Calculated properties

C14H9Cl2NO (P21) by r²SCAN+rVV10 shifted to the HSE06 gap => RI at 589 nm (vibration direction 30° from a) 1.78, index of refraction along b at a wavelength of 589 nm 1.85, principal refractive index at 589 nm (axis inclined 45° to c) 1.96